Computed values

We ran PET-OMat-S (machine-learned potential) on La2Sn2Te (space group R-3m) (remark: without LO-TO splitting) and found that its top zone-centre optical mode is 155 cm⁻¹.